Computed values

GW (G0W0 from PBE) predicts that a sheet of Sn2SSe3 (space group Cm) (2 layers) has a calculated energy gap of 1.71 eV.

PBEsol gives the (100) surface plane of Mn-Fe compound Mn₂Fe (space group No. 12) (8.6 Å film) (remark: doubtful) a net spin moment of 0.15 Bohr magnetons per atom.

TASK gives a neutral native P interstitial in AlAs₂In₂P (space group No. 164) (24-atom cell) a N(E) within ~0.4 eV of EF of 0.180 states/eV per atom.

PBEsol gives the (010) surface plane of thallium indium fluoride (TlInF₃) (space group No. 12) (8.7 Å film) an ionization energy of 5.64 eV.